We ran r²SCAN+rVV10 on bis(ethylcyclopentadienyl)ruthenium adsorbed on a full inhibitor layer of (3-aminopropyl)triethoxysilane (bound by APTES + H* → SiC7H18NO2* + C2H6O; 1.4 per nm²), less one molecule per cell, on amorphous SiO₂ with 4.1×10¹⁴ OH/cm² (A = 1.45 nm² per cell) (remark: one patch of a glass that a learned potential made; the slab has a lower form) and found that its minimum Ru(molecule)–H(surface) distance is 2.58 angstrom, its precursor Ru height relative to the top of the undisturbed layer (highest heavy atom) is -0.9 angstrom and its Q_Bader(adsorbate) is 0.06 e.